Calculated properties

Formula, System, Method, Remark, (+1/0) charge transition level above the VBM of ZnO [eV]
an O vacancy with added 2 H near the interface of amorphous Al2O3 on ZnO(11-20), 0.5 Å into the ZnO from interface 1, HSE06, one site in one model; a metastable level; this method missed its lab check, 0.99